{"compound": "AgInGa2", "space_group": "P4/mmm", "system": "neutral In-on-Ag antisite, 32-atom cell", "method": "LDA", "N(E) within ~0.4 eV of EF [states/eV per atom]": 0.367}
{"compound": "Hf2TaNbC4", "space_group": "R-3m, #166", "system": "neutral point defect Ta_Nb, 32-site supercell", "method": "BEEF-vdW", "N(E) within ~0.4 eV of EF [states/eV per atom]": 0.292}
{"compound": "HfNbZn2", "space_group": "P4/mmm, #123", "method": "LDA", "N(E) within ~0.4 eV of EF [states/eV per atom]": 0.667}
{"compound": "ScTi3Fe8", "space_group": "R3m, #160", "system": "point defect Al_Fe (site 1 of 4), sublattice concentration 1/24", "method": "PBEsol", "remark": "doubtful", "N(E) within ~0.4 eV of EF [states/eV per atom]": 1.036, "spin polarisation near the Fermi level [%]": -6.80, "net μ_spin per cell [μ_B]": 27.81, "largest single-site spin moment (m_max) [μ_B]": 1.726}